Relaxed structures from a DFT study of the etch step (*O)2SiF2 + HF(g) + HF(g) → (*O)SiF3 + *OH + HF(g) (HF breaking the Si-O back bond, with a second HF as the proton's relay; once the site has reacted with 1 HF) on amorphous SiO2 with 4.1 F per nm²

They can include metastable forms, forms that only their symmetry keeps from distorting, and reference structures, such as a clean host or a free molecule. Many lattices were held, and may come from another functional. Learned potentials proposed many of the starting structures, and made any amorphous part.

A slab (9 F, 9 H, 54 O and 29 Si atoms), relaxed in r2SCAN+rVV10 with the first 34 atoms held:
101
Lattice="12.0481 0 0 -0.1842 12.0409 0 0 0 25" pbc="T T F"
H 6.495 8.504 6
H 1.397 2.37 6.221
H 5.891 4.253 6.189
H 11.44 11.547 6.235
O 0.269 11.591 6.618
O 0.771 2.226 6.933
O 8.161 3.645 7.092
H 10.633 4.226 7.212
Si 6.606 3.958 7.436
Si 6.571 8.685 7.449
Si 0.771 0.764 7.654
O 7.192 10.182 7.744
H 2.94 4.14 7.884
Si 9.444 3.98 8.027
O 5.941 2.668 8.148
O 7.549 7.546 8.092
O 5.076 8.57 8.086
O 2.237 0.405 8.21
O 6.488 5.182 8.481
O 9.145 0.083 8.704
O 11.695 0.874 8.784
O 9.067 5.368 8.81
O 3.884 10.753 8.875
O 9.703 2.679 8.951
Si 7.654 6.183 8.968
Si 7.948 10.878 9.001
Si 3.326 0.06 9.347
Si 10.2 1.178 9.301
Si 4.285 9.267 9.312
O 8.806 9.659 9.647
O 2.968 8.441 9.835
O 6.863 11.426 10.101
O 5.329 9.28 10.562
O 2.308 11.819 10.685
Si 2.959 4.255 9.356
O 2.975 5.855 9.501
O 4.491 1.142 9.633
Si 5.353 2.508 9.637
O 4.333 3.697 10.017
O 1.727 3.552 10.177
O 7.325 6.464 10.525
O 6.673 2.657 10.571
Si 2.861 7.019 10.586
O 10.237 1.051 10.909
Si 9.232 9.509 11.213
O 1.446 6.794 11.344
O 10.776 9.867 11.427
O 4.16 7.034 11.572
Si 1.266 3.239 11.717
Si 7.136 11.548 11.708
O 11.699 3.089 11.767
O 8.978 8.022 11.77
Si 7.54 2.561 11.926
O 9.043 3.159 11.93
Si 4.981 8.404 11.922
Si 7.664 7.104 11.96
Si 2.017 0.258 12.143
Si 10.377 2.198 12.057
O 8.319 10.53 12.077
O 7.738 0.982 12.2
O 0.33 11.749 12.24
O 1.967 1.877 12.258
F 4.677 1.729 12.445
O 6.417 7.984 12.529
O 1.699 4.516 12.643
Si 11.618 10.405 12.69
O 5.894 11.241 12.721
Si 1.222 6.063 12.778
O 4.009 9.24 12.9
O 7.989 5.957 13.044
O 6.647 3.202 13.136
O 0.593 9.213 13.08
O 11.734 6.103 13.331
O 2.735 11.573 13.283
O 10.421 1.494 13.502
Si 5.365 2.416 13.704
O 2.021 7.034 13.824
O 10.69 10.894 13.925
Si 3.387 10.263 13.988
Si 1.27 8.405 14.32
Si 5.831 11.593 14.306
F 4.265 3.3 14.352
Si 10.892 0.359 14.568
O 5.855 1.159 14.63
Si 8.406 5.875 14.592
Si 11.307 6.54 14.85
F 0.361 0.664 14.927
O 9.717 6.757 14.906
O 2.353 9.436 14.933
O 4.59 10.802 14.933
F 8.719 4.373 14.952
F 7.169 11.202 15.026
O 0.062 7.889 15.282
F 7.247 6.398 15.502
H 7.022 1.507 15.76
F 11.698 5.377 15.836
O 10.05 0.382 15.915
H 9.234 0.883 16.031
F 6.194 3.773 15.977
F 7.733 1.78 16.336
H 6.989 3.413 16.309

A slab (9 F, 9 H, 54 O and 29 Si atoms), relaxed in r2SCAN+rVV10 with the first 34 atoms held:
101
Lattice="12.0481 0 0 -0.1842 12.0409 0 0 0 25" pbc="T T F"
H 6.495 8.504 6
H 1.397 2.37 6.221
H 5.891 4.253 6.189
H 11.44 11.547 6.235
O 0.269 11.591 6.618
O 0.771 2.226 6.933
O 8.161 3.645 7.092
H 10.633 4.226 7.212
Si 6.606 3.958 7.436
Si 6.571 8.685 7.449
Si 0.771 0.764 7.654
O 7.192 10.182 7.744
H 2.94 4.14 7.884
Si 9.444 3.98 8.027
O 5.941 2.668 8.148
O 7.549 7.546 8.092
O 5.076 8.57 8.086
O 2.237 0.405 8.21
O 6.488 5.182 8.481
O 9.145 0.083 8.704
O 11.695 0.874 8.784
O 9.067 5.368 8.81
O 3.884 10.753 8.875
O 9.703 2.679 8.951
Si 7.654 6.183 8.968
Si 7.948 10.878 9.001
Si 3.326 0.06 9.347
Si 10.2 1.178 9.301
Si 4.285 9.267 9.312
O 8.806 9.659 9.647
O 2.968 8.441 9.835
O 6.863 11.426 10.101
O 5.329 9.28 10.562
O 2.308 11.819 10.685
Si 2.942 4.274 9.35
O 2.966 5.87 9.498
Si 5.336 2.521 9.637
O 4.481 1.15 9.659
O 4.312 3.706 10.006
O 1.71 3.581 10.175
O 7.35 6.477 10.524
O 6.593 2.678 10.641
Si 2.865 7.026 10.595
O 10.257 1.049 10.906
Si 9.273 9.534 11.201
O 1.451 6.802 11.359
O 10.822 9.901 11.402
O 4.164 7.042 11.577
Si 1.279 3.257 11.719
Si 7.148 11.534 11.712
O 11.713 3.092 11.772
O 9.007 8.053 11.771
O 9.03 3.149 11.877
Si 4.993 8.41 11.929
Si 10.374 2.217 12.03
Si 7.522 2.547 11.953
Si 7.697 7.125 11.956
Si 2.047 0.278 12.149
O 8.401 10.586 12.056
O 7.722 0.976 12.176
O 2.031 1.906 12.235
O 0.348 11.806 12.313
O 6.431 7.972 12.52
O 1.704 4.53 12.657
Si 11.629 10.44 12.691
O 5.97 11.121 12.742
Si 1.236 6.082 12.799
O 4.03 9.242 12.919
O 8.056 5.972 13.022
O 0.593 9.248 13.092
O 6.754 3.238 13.201
O 2.773 11.595 13.269
O 11.752 6.118 13.366
O 10.424 1.52 13.477
O 2.031 7.067 13.836
O 10.652 10.904 13.909
F 4.646 1.893 13.972
Si 3.439 10.306 13.996
F 4.649 4.426 14.129
Si 5.546 3.149 14.231
Si 1.292 8.449 14.327
Si 6.127 11.086 14.382
Si 10.736 0.354 14.547
Si 8.557 5.717 14.519
F 9.087 4.237 14.637
F 7.051 9.861 14.758
Si 11.344 6.566 14.887
O 2.373 9.487 14.926
O 4.636 10.833 14.939
O 6.949 0.387 14.992
O 9.741 6.718 14.959
H 7.902 0.313 15.224
F 0.082 0.702 15.209
O 0.077 7.935 15.29
F 7.345 5.854 15.505
O 9.571 0.315 15.668
F 6.098 3.101 15.711
F 11.783 5.428 15.883
H 9.416 1.105 16.218
H 7.59 2.573 16.508
F 8.403 2.394 16.936

A slab (9 F, 9 H, 54 O and 29 Si atoms), relaxed in r2SCAN+rVV10 with the first 34 atoms held:
101
Lattice="12.0481 0 0 -0.1842 12.0409 0 0 0 25" pbc="T T F"
H 6.495 8.504 6
H 1.397 2.37 6.221
H 5.891 4.253 6.189
H 11.44 11.547 6.235
O 0.269 11.591 6.618
O 0.771 2.226 6.933
O 8.161 3.645 7.092
H 10.633 4.226 7.212
Si 6.606 3.958 7.436
Si 6.571 8.685 7.449
Si 0.771 0.764 7.654
O 7.192 10.182 7.744
H 2.94 4.14 7.884
Si 9.444 3.98 8.027
O 5.941 2.668 8.148
O 7.549 7.546 8.092
O 5.076 8.57 8.086
O 2.237 0.405 8.21
O 6.488 5.182 8.481
O 9.145 0.083 8.704
O 11.695 0.874 8.784
O 9.067 5.368 8.81
O 3.884 10.753 8.875
O 9.703 2.679 8.951
Si 7.654 6.183 8.968
Si 7.948 10.878 9.001
Si 3.326 0.06 9.347
Si 10.2 1.178 9.301
Si 4.285 9.267 9.312
O 8.806 9.659 9.647
O 2.968 8.441 9.835
O 6.863 11.426 10.101
O 5.329 9.28 10.562
O 2.308 11.819 10.685
Si 2.948 4.272 9.351
O 2.968 5.87 9.499
Si 5.341 2.518 9.642
O 4.481 1.149 9.66
O 4.322 3.71 10.002
O 1.72 3.575 10.177
O 7.36 6.439 10.542
Si 2.858 7.024 10.596
O 6.594 2.648 10.658
O 10.269 1.047 10.903
Si 9.261 9.513 11.2
O 1.449 6.795 11.363
O 10.811 9.885 11.391
O 4.163 7.04 11.576
Si 1.278 3.256 11.72
Si 7.155 11.538 11.705
O 11.713 3.096 11.769
O 9.013 8.026 11.753
O 9.04 3.146 11.855
Si 4.988 8.41 11.92
Si 10.381 2.22 12.03
Si 7.541 2.54 11.962
Si 7.689 7.119 11.966
Si 2.046 0.272 12.148
O 8.351 10.529 12.072
O 7.785 0.961 12.182
O 1.997 1.889 12.232
O 0.361 11.76 12.328
O 6.437 8.015 12.491
O 1.708 4.524 12.658
Si 11.652 10.382 12.671
O 5.922 11.236 12.724
Si 1.234 6.073 12.807
O 4.028 9.252 12.903
O 0.623 9.198 13.063
O 6.783 3.16 13.248
O 8.003 6.071 13.154
O 2.795 11.607 13.27
O 11.762 6.126 13.39
O 10.438 1.458 13.453
F 4.336 2.479 13.676
O 2.064 7.046 13.831
O 10.673 10.825 13.9
Si 3.426 10.29 13.986
Si 5.771 2.536 14.328
Si 1.308 8.416 14.323
Si 5.926 11.521 14.331
F 9.96 4.108 14.361
Si 10.754 0.286 14.502
O 6.19 1.03 14.725
Si 8.266 6.39 14.717
H 9.435 3.56 14.938
Si 11.335 6.562 14.909
O 2.372 9.478 14.918
O 4.624 10.816 14.94
O 9.769 6.863 15.01
F 7.214 10.843 14.97
F 0.049 0.652 15.239
F 7.349 7.594 15.159
O 0.111 7.926 15.297
O 9.571 0.3 15.633
F 5.677 3.425 15.604
F 7.839 5.174 15.603
H 8.721 11.638 15.578
H 8.913 1.656 15.782
F 8.546 2.559 15.768
F 11.771 5.467 15.948

A slab (9 F, 9 H, 54 O and 29 Si atoms), relaxed in r2SCAN+rVV10 with the first 34 atoms held:
101
Lattice="12.0481 0 0 -0.1842 12.0409 0 0 0 25" pbc="T T F"
H 6.495 8.504 6
H 1.397 2.37 6.221
H 5.891 4.253 6.189
H 11.44 11.547 6.235
O 0.269 11.591 6.618
O 0.771 2.226 6.933
O 8.161 3.645 7.092
H 10.633 4.226 7.212
Si 6.606 3.958 7.436
Si 6.571 8.685 7.449
Si 0.771 0.764 7.654
O 7.192 10.182 7.744
H 2.94 4.14 7.884
Si 9.444 3.98 8.027
O 5.941 2.668 8.148
O 7.549 7.546 8.092
O 5.076 8.57 8.086
O 2.237 0.405 8.21
O 6.488 5.182 8.481
O 9.145 0.083 8.704
O 11.695 0.874 8.784
O 9.067 5.368 8.81
O 3.884 10.753 8.875
O 9.703 2.679 8.951
Si 7.654 6.183 8.968
Si 7.948 10.878 9.001
Si 3.326 0.06 9.347
Si 10.2 1.178 9.301
Si 4.285 9.267 9.312
O 8.806 9.659 9.647
O 2.968 8.441 9.835
O 6.863 11.426 10.101
O 5.329 9.28 10.562
O 2.308 11.819 10.685
Si 2.964 4.269 9.349
O 2.967 5.867 9.493
Si 5.347 2.515 9.64
O 4.476 1.153 9.66
O 4.345 3.722 9.991
O 1.747 3.558 10.18
O 7.331 6.465 10.524
O 6.613 2.62 10.643
Si 2.861 7.021 10.588
O 10.262 1.038 10.905
Si 9.206 9.515 11.222
O 1.445 6.801 11.347
O 10.742 9.912 11.448
O 4.161 7.033 11.57
O 11.719 3.096 11.744
Si 1.288 3.247 11.717
Si 7.112 11.563 11.708
O 9.059 3.159 11.845
O 8.988 8.02 11.771
Si 4.99 8.399 11.924
Si 10.39 2.218 12.016
Si 7.56 2.551 11.952
Si 7.677 7.096 11.964
Si 2.019 0.258 12.142
O 8.256 10.499 12.093
O 7.789 0.973 12.213
O 1.981 1.875 12.25
O 0.325 11.772 12.293
O 6.423 7.967 12.529
O 5.807 11.338 12.648
O 1.688 4.527 12.652
Si 11.595 10.427 12.709
Si 1.216 6.074 12.782
O 4.027 9.23 12.915
F 4.266 3.19 12.969
O 8.019 5.946 13.032
O 0.56 9.235 13.107
O 6.81 3.25 13.199
O 11.731 6.12 13.34
O 2.742 11.564 13.265
O 10.438 1.528 13.47
O 2.013 7.052 13.825
O 10.648 10.923 13.94
Si 5.446 2.879 13.968
Si 3.407 10.267 13.99
Si 5.669 11.835 14.201
O 5.376 1.314 14.314
Si 1.264 8.421 14.331
Si 10.8 0.39 14.548
Si 8.55 5.671 14.518
F 9.146 4.217 14.602
Si 11.32 6.539 14.869
O 9.721 6.705 14.936
O 2.359 9.449 14.93
O 4.605 10.857 14.905
F 7.071 11.633 14.914
F 0.167 0.726 15.157
F 5.22 3.783 15.216
O 0.055 7.905 15.293
F 7.372 5.794 15.539
H 8.839 0.294 15.644
O 9.779 0.468 15.812
F 11.764 5.388 15.844
F 7.397 2.225 15.96
H 8.125 2.575 16.46
H 9.791 1.763 16.741
F 9.554 2.589 17.174

A slab (9 F, 9 H, 54 O and 29 Si atoms), relaxed in r2SCAN+rVV10 with the first 34 atoms held:
101
Lattice="12.0481 0 0 -0.1842 12.0409 0 0 0 25" pbc="T T F"
H 6.495 8.504 6
H 1.397 2.37 6.221
H 5.891 4.253 6.189
H 11.44 11.547 6.235
O 0.269 11.591 6.618
O 0.771 2.226 6.933
O 8.161 3.645 7.092
H 10.633 4.226 7.212
Si 6.606 3.958 7.436
Si 6.571 8.685 7.449
Si 0.771 0.764 7.654
O 7.192 10.182 7.744
H 2.94 4.14 7.884
Si 9.444 3.98 8.027
O 5.941 2.668 8.148
O 7.549 7.546 8.092
O 5.076 8.57 8.086
O 2.237 0.405 8.21
O 6.488 5.182 8.481
O 9.145 0.083 8.704
O 11.695 0.874 8.784
O 9.067 5.368 8.81
O 3.884 10.753 8.875
O 9.703 2.679 8.951
Si 7.654 6.183 8.968
Si 7.948 10.878 9.001
Si 3.326 0.06 9.347
Si 10.2 1.178 9.301
Si 4.285 9.267 9.312
O 8.806 9.659 9.647
O 2.968 8.441 9.835
O 6.863 11.426 10.101
O 5.329 9.28 10.562
O 2.308 11.819 10.685
Si 2.958 4.271 9.35
O 2.982 5.868 9.495
Si 5.344 2.513 9.639
O 4.482 1.147 9.66
O 4.328 3.705 10.006
O 1.725 3.574 10.169
O 7.336 6.474 10.522
O 6.612 2.629 10.636
Si 2.867 7.022 10.59
O 10.266 1.053 10.906
Si 9.237 9.512 11.21
O 1.45 6.799 11.343
O 10.772 9.927 11.421
O 4.166 7.038 11.575
Si 1.284 3.257 11.712
Si 7.137 11.543 11.707
O 11.715 3.107 11.756
O 9.01 8.02 11.761
O 9.033 3.16 11.868
Si 4.999 8.401 11.925
Si 10.379 2.232 12.022
Si 7.537 2.533 11.955
Si 7.693 7.1 11.964
Si 2.039 0.274 12.145
O 8.3 10.502 12.083
O 7.801 0.959 12.184
O 2.009 1.895 12.228
O 0.346 11.789 12.323
O 6.439 7.982 12.523
O 1.712 4.53 12.645
Si 11.607 10.437 12.699
O 5.885 11.278 12.715
Si 1.224 6.075 12.781
O 4.038 9.243 12.912
O 8.035 5.954 13.028
O 0.56 9.237 13.096
O 6.721 3.153 13.203
O 11.74 6.111 13.334
O 2.778 11.593 13.265
O 10.437 1.541 13.474
O 2.021 7.061 13.817
F 4.277 2.648 13.876
O 10.637 10.918 13.918
Si 3.411 10.278 13.986
Si 1.26 8.423 14.324
Si 5.89 11.554 14.324
Si 5.77 2.591 14.37
Si 10.715 0.374 14.543
F 8.945 4.207 14.629
Si 8.497 5.713 14.555
O 6.135 1.063 14.719
Si 11.326 6.521 14.87
O 9.731 6.681 14.935
O 2.348 9.466 14.913
O 4.603 10.823 14.938
F 7.192 10.892 14.953
F 0.015 0.73 15.275
O 0.052 7.9 15.281
F 7.271 6.01 15.475
F 5.903 3.48 15.641
H 8.667 11.746 15.585
O 9.538 0.384 15.668
F 11.809 5.372 15.826
H 8.902 1.639 16.419
F 8.398 2.33 16.849
H 8.909 3.89 17.123
F 9.138 4.796 17.231

A slab (9 F, 9 H, 54 O and 29 Si atoms), relaxed in r2SCAN+rVV10 with the first 34 atoms held:
101
Lattice="12.0481 0 0 -0.1842 12.0409 0 0 0 25" pbc="T T F"
H 6.495 8.504 6
H 1.397 2.37 6.221
H 5.891 4.253 6.189
H 11.44 11.547 6.235
O 0.269 11.591 6.618
O 0.771 2.226 6.933
O 8.161 3.645 7.092
H 10.633 4.226 7.212
Si 6.606 3.958 7.436
Si 6.571 8.685 7.449
Si 0.771 0.764 7.654
O 7.192 10.182 7.744
H 2.94 4.14 7.884
Si 9.444 3.98 8.027
O 5.941 2.668 8.148
O 7.549 7.546 8.092
O 5.076 8.57 8.086
O 2.237 0.405 8.21
O 6.488 5.182 8.481
O 9.145 0.083 8.704
O 11.695 0.874 8.784
O 9.067 5.368 8.81
O 3.884 10.753 8.875
O 9.703 2.679 8.951
Si 7.654 6.183 8.968
Si 7.948 10.878 9.001
Si 3.326 0.06 9.347
Si 10.2 1.178 9.301
Si 4.285 9.267 9.312
O 8.806 9.659 9.647
O 2.968 8.441 9.835
O 6.863 11.426 10.101
O 5.329 9.28 10.562
O 2.308 11.819 10.685
Si 2.967 4.261 9.35
O 2.969 5.861 9.493
O 4.484 1.148 9.649
Si 5.354 2.511 9.644
O 4.343 3.712 10.006
O 1.741 3.551 10.172
O 7.33 6.475 10.522
O 6.656 2.648 10.599
Si 2.865 7.018 10.584
O 10.26 1.048 10.907
Si 9.23 9.512 11.211
O 1.451 6.794 11.347
O 10.773 9.894 11.417
O 4.168 7.027 11.564
O 11.709 3.117 11.74
Si 1.279 3.245 11.709
Si 7.131 11.551 11.708
O 8.987 8.026 11.775
Si 7.549 2.558 11.941
O 9.052 3.163 11.881
Si 4.986 8.398 11.92
Si 10.39 2.227 12.021
Si 7.673 7.103 11.963
Si 2.035 0.259 12.149
O 8.314 10.527 12.079
O 7.766 0.975 12.197
O 1.955 1.876 12.257
O 0.346 11.755 12.308
O 6.422 7.979 12.53
F 4.623 1.963 12.624
O 1.714 4.517 12.642
Si 11.612 10.405 12.69
O 5.887 11.246 12.714
Si 1.229 6.061 12.78
O 4.003 9.228 12.893
O 8.008 5.946 13.026
O 0.56 9.204 13.094
O 6.743 3.207 13.189
O 11.743 6.095 13.336
O 2.76 11.576 13.281
O 10.464 1.524 13.469
O 2.023 7.038 13.826
Si 5.479 2.476 13.878
O 10.645 10.893 13.911
Si 3.396 10.254 13.986
Si 1.262 8.401 14.326
Si 5.822 11.594 14.306
Si 10.757 0.353 14.529
Si 8.493 5.731 14.54
O 5.883 1.114 14.642
F 4.522 3.425 14.655
F 9.011 4.255 14.703
Si 11.313 6.522 14.858
O 9.72 6.718 14.913
O 2.341 9.444 14.923
O 4.602 10.766 14.934
F 7.161 11.079 14.994
F 0.071 0.69 15.244
O 0.056 7.882 15.288
F 7.319 6.025 15.526
H 8.674 11.808 15.564
O 9.61 0.367 15.688
F 11.734 5.367 15.84
F 6.69 3.292 16.001
H 7.488 2.924 16.368
H 9.141 1.582 16.515
F 8.771 2.323 17.013
